Computed values

Calculations on an O atom (bonded to 3 In and 1 Zn; 2.76 Å from the defect) at interstitial H (charge -1; as H on metal; nearest metals In at 1.8 Å, Ga at 2.6 Å, Zn at 2.7 Å, Zn at 2.7 Å and In at 2.7 Å) in In-Ga-Zn oxide (amorphous, 2:1:1 metal atomic ratio) with r²SCAN (remark: such values missed their lab check; a learned potential made the glass; usually not the lowest form at this charge; includes a lasting rearrangement of the glass) yield a ¹⁷O quadrupolar coupling constant C_Q of -2.48 MHz and an electric field gradient asymmetry parameter of 0.23.
With r²SCAN, we obtain for an O atom (bonded to 3 In at 2.10 to 2.16 Å) in amorphous In-Zn oxide (In:Zn = 2:1) (defect-free, quenched sample 1) (remark: such values missed their lab check; a learned potential made the glass) a ¹⁷O quadrupolar coupling constant C_Q of 3.38 MHz and an electric field gradient asymmetry parameter of 0.65.
With HSE06 on r2SCAN geometries, we obtain for an O atom (bonded to 1 Ga and 3 Zn at 1.90 to 2.02 Å) in low-density amorphous structure of InGaZnO4 at 5.24 grams per cubic centimetre (defect-free, quenched sample 5) (remark: such values missed their lab check; a learned potential made the glass) a ¹⁷O quadrupolar coupling constant C_Q of 2.41 MHz.
With r²SCAN, we obtain for an O atom (bonded to 3 In and 1 Ga; 3.32 Å from the defect) at interstitial H (charge -1; as H on metal; nearest metals In at 1.9 Å, Zn at 2.0 Å, In at 2.0 Å, Ga at 3.2 Å and In at 3.5 Å) in amorphous In-Ga-Zn oxide (In:Ga:Zn = 4:1:1) (remark: such values missed their lab check; a learned potential made the glass; usually not the lowest form at this charge) a ¹⁷O quadrupolar coupling constant C_Q of 2.15 MHz and an electric field gradient asymmetry parameter of 0.23.